NaLi2As (sodium lithium arsenide) in R3m, No. 160 was studied in HSE06, where its lowest optical phonon at the zone centre (negative if imaginary) equals 98.43 cm⁻¹. Sr2OI2 in Ibam (+1% biaxial strain in the (100) plane) was studied in PBEsol, where its lowest optical phonon at the zone centre (negative if imaginary) equals 48.31 cm⁻¹, its mean electronic relative permittivity equals 4.112 and its long-wavelength refractive index (mean over directions) equals 2.028. Within MACE-MPA-0 (machine-learned potential), Hg2PbZnSeTe3 in Pmm2, No. 25 is found to have a lowest optical phonon at the zone centre (negative if imaginary) of 12.17 cm⁻¹. Within r2SCAN, Ge2Sn3 in R3m (+4.5% biaxial strain in the (0001) plane) is found to have a lowest optical phonon at the zone centre (negative if imaginary) of 30.86 cm⁻¹. Ga4InAs5 (gallium indium arsenide) in I-4m2, No. 119 was studied in GFN1-xTB (tight binding), where its lowest optical phonon at the zone centre (negative if imaginary) equals 28.97 cm⁻¹. BaSrCu4 in P6/mmm was studied in PET-OMat-S (machine-learned potential), where its lowest optical phonon at the zone centre (negative if imaginary) equals 71.65 cm⁻¹. Within r2SCAN, chalcopyrite MgGeP2 (ε_biax = -1% in the (100) plane) is found to have a lowest optical phonon at the zone centre (negative if imaginary) of 113.0 cm⁻¹. Within PET-OMat-S (machine-learned potential), Zr5Cr intermetallic in Cmmm, No. 65 (remark: doubtful: it relaxed to a cell whose proportions differ from the given one's by over 8%) is found to have a lowest optical phonon at the zone centre (negative if imaginary) of -66.72 cm⁻¹. Within r2SCAN, SrBi2HfO6 in R3 is found to have a lowest optical phonon at the zone centre (negative if imaginary) of 71.45 cm⁻¹. TiTa2W3 intermetallic in Amm2, No. 38 was studied in PBEsol, where its lowest optical phonon at the zone centre (negative if imaginary) equals 114.1 cm⁻¹, its electron-phonon coupling constant λ equals 0.530 and its electrons' mean free path at 300 K equals 6.043 nm. Within SevenNet-0 (machine-learned potential), ScPtNiCu intermetallic in Pmmm, No. 47 is found to have a lowest optical phonon at the zone centre (negative if imaginary) of 89.64 cm⁻¹. Within HSE06, Li2GeSe3 in Imm2, No. 44 (ε_biax = +1% in the (001) plane) is found to have a lowest optical phonon at the zone centre (negative if imaginary) of 55.44 cm⁻¹.